## monoclinic Co1 Fe1 Ni5 Pd4 (Cm), -3% equibiaxial strain in (001)
DFT-HSE06 results
density of states within about 0.4 eV of the Fermi level: 0.343 states/eV per atom
spin polarisation near the Fermi level: -41.70 %
largest spin moment on one atom: 3.496 μB

## orthorhombic S2 Sn1 Sr1 (Pmc2_1)
mBEEF results
volume: 27 Å³/atom